Simulation summary

1. Cs2K4Pd3C6 [C2/m]: r2SCAN bulk modulus 35 GPa
2. Al2ZrTi2Si2O13 [P312]: r2SCAN theoretical density 3.71 g/cm3, cohesive energy 6.67 eV atom⁻¹
3. LiBa4IrW2O12 [P4/mmm]: r2SCAN+U formation energy per atom -2.6 eV atom⁻¹
4. SrHfV2MoO11 [Cc]: r2SCAN formation energy per atom -2.8 eV atom⁻¹
5. GeS2 [Pmc2_1]: DD-r2SCANH with spin-orbit coupling difference between the lowest direct and fundamental band gaps (E_dir − E_g) in DD-r2SCANH 0.03 eV
6. Cu2Ge3O8 [C2/m]: Boltzmann equation in r2SCAN+U κ_C/(κ_P + κ_C) at room temperature (r2SCAN+U phonon BTE) 3.72 %, average frequency-normalised phonon broadening at room temperature from r2SCAN+U Boltzmann transport calculations 1.82 %
7. Cd6InSb4I3 [R3], (01-12) facet: r2SCAN+rVV10 E_surf 0.4 J m-2
8. rock-salt ZrN [Fm-3m], spin-orbit: if heavy: isotropic Eliashberg theory in r2SCAN superconducting transition temperature from isotropic Eliashberg theory 13.6 K; vs expt.: superconducting temperature 10 K
9. ReRuOsB6 [Ama2]: r2SCAN bulk modulus 338 GPa
10. Mo8B3 [P4]: r2SCAN theoretical density 9.26 g/cm3, formation energy with respect to competing phases 134 meV atom⁻¹, cohesive energy 5.92 eV atom⁻¹, electronic density of states at the Fermi level N(E_F) 0.64 per eV per atom
11. ScAlO3 [Pbcn]: Slack's formula on r2SCAN's elastic constants lattice thermal conductivity estimated with the Slack equation at room temperature 4.0 W m-1 K-1
12. Zn2SiO4 [R-3]: PBEsol pressure derivative of the average refractive index (dn/dP) -0.78 10⁻³ per GPa, highest photoelastic stress coefficient 8.73 per TPa, highest AO figure of merit for longitudinal acoustic waves 0.59 10⁻¹⁵ s³/kg, maximum n⁷p²/(ρv) for Brillouin scattering 1.8 10⁻⁹ m² s/kg
13. ScTaO4 [I-4m2]: r2SCAN modulus of elasticity in shear 58 GPa, elastic modulus (E) 157 GPa
14. ScMnPd2 [P4/mmm]: r2SCAN volume per atom 16 Å3/atom
15. NiVTeBr2 [P-3m1]: r2SCAN theoretical density 5.18 g/cm3, formation energy with respect to competing phases 19 meV atom⁻¹, cohesive energy 3.68 eV atom⁻¹, electronic density of states at the Fermi level N(E_F) 0.32 per eV per atom
16. CuV2O6 [P-1]: r2SCANh formation energy per atom -2.1 eV atom⁻¹